Compound; System; Method; Remark; Result
wurtzite GaN with La on 33.3% of the cation sites; (0001) film at -1% biaxial strain, one quasi-random Ga32La16N48 cell, single domain; LDA; not checked against measurements; "piezoelectric coefficient e33 0.68 C m⁻²; piezoelectric coefficient e31 -1.15 C m⁻²; piezoelectric coefficient e15 -0.77 C m⁻²; e31,eff of a substrate-clamped thin film -1.45 C m⁻²"
uncovered Cu2O(111) surface; reaction HfCl4 → HfCl3* + Cl* (dissociative adsorption), cell cross-section 1.24 nm² parallel to the surface; transition-state theory on r2SCAN+rVV10; "this method missed its lab check on barriers; the reference surface relaxed to a lower form"; "log10 of the surface reaction rate constant in s⁻¹, starting from the adsorbed state, at 100 °C 9.4; log10 of the surface reaction rate constant in s⁻¹, starting from the adsorbed state, at 200 °C 10.3; log10 of the surface reaction rate constant in s⁻¹, starting from the adsorbed state, at 300 °C 10.8; log10 of the surface reaction rate constant in s⁻¹, starting from the adsorbed state, at 400 °C 11.2"
reactant complex of the gas-phase reaction Ru(dmbd)(CO)2 + SiH3NHSiH3 → RuH(N(SiH3)2)(dmbd)(CO)2; "singlet; second reactant: a molecular model of an imide bridge; surface modeled: silicon nitride; dmbd: 2,3-dimethylbutadiene"; PBE0-D3(BJ)//ωB97X-D3(BJ); not checked against measurements; relative enthalpy ΔH at 298 K (isolated reactants taken as zero) -117.7 kJ mol⁻¹
gaseous CoCp(CNMe); name: (cyclopentadienyl)(methyl isocyanide)cobalt; PBE0-D3(BJ)//ωB97X-D3(BJ); -; ionisation energy (vertical) 6.17 eV